DFT results

[MACE-MPA-0+D3(BJ) (machine-learned potential)] ScAs3S6 [P21/m, monoclinic], S-site Cl (Cl(S)) (site 2 of 6), 1/24 substitution: substitutional energy = -0.37 eV
[vdW-DF3-opt1] PdAuAg6 [P-6m2, hexagonal], Au-site Cu (Cu(Au)), 1/6 substitution (remark: doubtful: it includes the strain energy of another functional's geometry): substitutional energy = 0.50 eV
[r2SCAN] In3NP2 [I-4m2, tetragonal], P-site O (O(P)), 1/10 substitution: substitutional energy = -1.65 eV
[PBEsol] Mg4YCu [Cmmm, orthorhombic], Mg-site Mn (Mn(Mg)) (site 6 of 6), 1/32 substitution: substitutional energy = 1.22 eV
[LDA] Hg4Zn3Te7 [Cm, monoclinic], Hg-site In (In(Hg)) (site 4 of 4), 1/12 substitution (remark: doubtful: it includes the strain energy of another functional's geometry): substitutional energy = 0.23 eV
[HSE06+D3(BJ)] TiMo2S3Se3 [Cm, monoclinic], S-site Bi (Bi(S)) (next to 1 Mo and 2 Ti), 1/9 substitution (remark: doubtful: it includes the strain energy of another functional's geometry): substitutional energy = 2.30 eV
[HSE06] Zr3VIn2C2 [P3m1], B substituting for C (next to 3 V and 3 Zr), 1 in 8 (remark: doubtful: it includes the strain energy of another functional's geometry): substitutional energy = -0.09 eV
[r2SCAN] Ti8C3N2 [C2/m, monoclinic], Ti-site Bi (Bi(Ti)) (next to 3 C and 1 N), 1/16 substitution: substitutional energy = 6.13 eV